Simulation summary

C2H5O3Re in P21/c, monoclinic was studied in r2SCAN+rVV10, where its elastic stiffness C44 equals 7.0 GPa, its elastic stiffness C55 equals 4.3 GPa, its elastic stiffness C66 equals 7.9 GPa, its elastic stiffness C15 equals -0.8 GPa, its elastic stiffness C25 equals 3.2 GPa and its elastic stiffness C35 equals -3.1 GPa.
Within DFT-HSE06, Nb2Cu3K3S8 in C2/c, monoclinic is found to have a computed bandgap energy of 2.9 eV.
CaMnP2O8 in P-3, trigonal was studied in r2SCAN+U, where its Weiss constant θ equals 7.1 K.
Within DFT-r2SCAN, CrMn2Ge in F-43m, cubic is found to have a magnetic moment at the Cr site of 3.34 μ_B and a magnetic moment at the Ge site of -0.11 μ_B.
Au4AgPt in Cmmm, orthorhombic was studied in DFT-r2SCAN, where its Bader partial charge averaged over Pt sites equals -0.19 e, its Bader partial charge averaged over Ag sites equals 0.33 e and its Bader partial charge averaged over Au sites equals -0.03 e.
GaZnPt2 in P4/mmm, tetragonal was studied in DFT-r2SCAN, where its ε2 at 3 eV excluding the intraband (Drude) term equals 13 and its ε2 at 5 eV excluding the intraband (Drude) term equals 6.4.
Ir4NiCa15O24 in P2, monoclinic was studied in r2SCAN+U, where its magnetic polarization J equals 0.042 T and its spin polarisation at the Fermi level equals -100 %.
YRh2Sn4 in Pnma was studied in DFT-r2SCAN, where its Fermi-level density of states equals 0.28 per eV per atom.
In3Cu7Y2 in P2/m, monoclinic was studied in DFT-r2SCAN, where its plasma frequency ωp equals 4.87 eV, its root-mean-square Fermi velocity equals 6.07 ×10⁵ m/s, its product of resistivity and mean free path equals 13.5 ×10⁻¹⁶ Ω m², its minimum plasma frequency equals 4.29 eV, its ħω_p (max) equals 5.58 eV and its figure of merit ρλ along the optimal transport axis equals 10.2 ×10⁻¹⁶ Ω m².
Ta3AlN in Cmcm was studied in DFT-r2SCAN, where its ΔEf equals -0.7 eV per atom.
Mg2ZrRh3 in P-3m1 was studied in DFT-r2SCAN, where its ε2 at 3 eV excluding the intraband (Drude) term equals 12 and its ε2 at 5 eV excluding the intraband (Drude) term equals 8.9.
Within r2SCAN shifted to the HSE06 gap, VCeRbO5 in C2/c, monoclinic is found to have a static refractive index n(0) of 1.94, an ε∞ of 3.76, a real refractive index (589 nm) of 2.00, a birefringence Δn at long wavelengths of 0.157, a birefringence value (Δn) at λ = 589 nm of 0.172 and an Abbe no. of 22.